Simulation summary

Within HSE06 on r2SCAN geometries, β-Ga2O3 (C2/m) with Ta on 8.33% of the Ga sites (3.2×10²¹ cm⁻³) (periodic array of neutral dopants, site beside 6 O, at the undoped r2SCAN lattice, no spin-orbit coupling) (remark: not checked against measurements; one dopant per cell can't show mixed charge states; dopant states pin the Fermi level, so the carrier count is an estimate) is found to have a number of free electrons per dopant atom of 0.64.
Within r2SCAN meta-GGA, SiGe (F-43m) with Bi replacing 1.56% of the Ge atoms (3.7×10²⁰ cm⁻³) (ordered alloy, periodic array of neutral dopants, at the undoped r2SCAN lattice, no spin-orbit coupling) (remark: not checked against measurements) is found to have a number of free electrons per dopant atom of 1.